{"compound": "Pb3Cd2S5", "space_group": "C2/m, no. 12", "system": "In substituting for Pb (site 1 of 2), sublattice concentration 1/9", "method": "hybrid DFT (HSE06)", "remark": "doubtful: it includes the strain energy of another functional's geometry", "substitution energy [eV]": 0.64}
{"compound": "Hf5C4O", "space_group": "C2/m, no. 12", "system": "B substituting for C (site 1 of 2), sublattice concentration 1/12", "method": "PET-OMAD-S (machine-learned potential)", "substitution energy [eV]": 1.11}
{"compound": "AgHg2TlS4", "space_group": "I-42m, no. 121", "system": "Al substituting for Hg, sublattice concentration 1/8", "method": "hybrid DFT (HSE06)", "remark": "doubtful: it includes the strain energy of another functional's geometry", "substitution energy [eV]": -1.81}
{"compound": "Ta5Al3", "space_group": "Fmmm, no. 69", "system": "Hf substituting for Ta (14-fold site), sublattice concentration 1/20", "method": "optB86b-vdW", "remark": "doubtful: it includes the strain energy of another functional's geometry", "substitution energy [eV]": 0.16}
{"compound": "Ga3AlNAs3", "space_group": "Pmm2, no. 25", "system": "Cd substituting for Ga (site 3 of 3), sublattice concentration 1/12", "method": "rVV10", "remark": "doubtful: it includes the strain energy of another functional's geometry", "substitution energy [eV]": 0.55}
{"compound": "Ta4RhCo", "space_group": "P4/mcc", "system": "Al substituting for Co, 1 in 4", "method": "MS-PBEl", "remark": "doubtful: it includes the strain energy of another functional's geometry", "substitution energy [eV]": 0.99}
{"compound": "CuZn2GaTe4", "space_group": "I-42m, no. 121", "system": "Bi substituting for Te, sublattice concentration 1/16", "method": "OFR2", "remark": "doubtful: it includes the strain energy of another functional's geometry", "substitution energy [eV]": 1.52}
{"compound": "Mo4GaSe8", "space_group": "I-4m2", "system": "Te substituting for Se (3-fold site), 1 in 16", "method": "DFT (r2SCAN)", "remark": "doubtful: the cells may differ in a second way, such as a distortion that only some of them made, so their differences needn't come from the stated change", "substitution energy [eV]": 0.80}
{"compound": "ZnTe", "space_group": "F-43m", "system": "Hf substituting for Zn, 1 in 16", "method": "hybrid DFT (HSE06)", "remark": "doubtful: it includes the strain energy of another functional's geometry", "substitution energy [eV]": 1.95}
{"compound": "infinite-layer SrCuO2", "space_group": "P4/mmm, no. 123", "system": "Bi substituting for Cu, sublattice concentration 1/8", "method": "DFT (r2SCAN)", "substitution energy [eV]": 0.46}
{"compound": "InTe-II", "system": "Ge substituting for In, sublattice concentration 1/16", "method": "DFT (r2SCAN)", "substitution energy [eV]": 0.86}
{"compound": "Ir5ZnAl4", "space_group": "P4/mmm, no. 123", "system": "Ga substituting for Al (8-fold site), sublattice concentration 1/16", "method": "DFT-PBEsol", "substitution energy [eV]": 1.09}